{"formula": "AlFe3Li4O8", "sg": "P-4m2", "xc": "r²SCAN+U", "V/N [Å3/atom]": 8.7}
{"formula": "SrCu3Mn4O12", "sg": "Im-3", "xc": "PBEsol+DMFT at 600 K", "magnetic-ion contribution to the states at the poorer edge of the DMFT gap (0 if there is no gap or a wide band sets it) [%]": 28}